1. potassium silicide (space group P3m1, No. 156): rev-vdW-DF2 average DOS within approximately ±0.2 eV of the Fermi level 0.368 states/eV per atom, average band velocity magnitude at EF 3.532 10⁵ m/s
2. SnGe4 (space group Imma), -1.2% biaxial strain in the (100) plane: SOGGA average DOS within approximately ±0.2 eV of the Fermi level 0.055 states/eV per atom
3. Ni₂Ga₂Sn (space group P3̄m1, No. 164): PBEsol average DOS within approximately ±0.2 eV of the Fermi level 0.274 states/eV per atom, shear modulus (VRH average) 51.37 GPa, aggregate Young's modulus Y (VRH) 134.9 GPa, elastic constant C11 177.6 GPa, elastic constant C12 92.58 GPa, elastic constant C13 72.31 GPa
4. TaVPt6 (space group Cmmm): HSE12s average DOS within approximately ±0.2 eV of the Fermi level 0.366 states/eV per atom, spin polarization near the Fermi level 5.11 %, largest local spin magnetic moment μ_spin 1.994 μB
5. MgYCu₂Ga₂ (space group P3̄m1, No. 164): vdW-DF3-opt2 average DOS within approximately ±0.2 eV of the Fermi level 0.503 states/eV per atom
6. ordered W₀.₅Mo₁.₅Nb (space group Amm2, No. 38): r2SCAN average DOS within approximately ±0.2 eV of the Fermi level 0.482 states/eV per atom, direction-averaged Drude plasma frequency 7.532 eV, ⟨ρλ⟩ (orientational average) 7.830 10⁻¹⁶ Ω m²
7. Al₄Se₃S₂ (space group C2/m, No. 12): PBEsol average DOS within approximately ±0.2 eV of the Fermi level 0.231 states/eV per atom
8. TiWPtAl₃ (space group Amm2, No. 38), uniaxially strained by -1% along [010]: HISS average DOS within approximately ±0.2 eV of the Fermi level 0.201 states/eV per atom, strain energy 0.627 meV/atom, stress along the uniaxial loading direction (positive for tension) -1.540 GPa
9. Zr₅Nb (space group C2/m, No. 12): PBEsol average DOS within approximately ±0.2 eV of the Fermi level 1.515 states/eV per atom
10. Mo2IrZn (space group P4/mmm), on the lattice of Fe2IrZn: AM05 average DOS within approximately ±0.2 eV of the Fermi level 0.727 states/eV per atom, average band velocity magnitude at EF 4.367 10⁵ m/s
11. HfSnSe₂Te₂ (space group P3̄m1, No. 164), uniaxially strained by -2.4% along [0001]: r2SCAN average DOS within approximately ±0.2 eV of the Fermi level 0.135 states/eV per atom
12. MgSc₂Pd₃ (space group P4/mmm, No. 123): HSE06 average DOS within approximately ±0.2 eV of the Fermi level 0.469 states/eV per atom